Simulation summary

ωB97X-D3(BJ) predicts that gaseous SeF6⁻ (doublet, anion of: selenium hexafluoride) has a distance from central Se to ligand F of 1.823 Å, a smallest F–Se–F bond angle of 90 ° and a ∠(F–Se–F)_max of 180 °.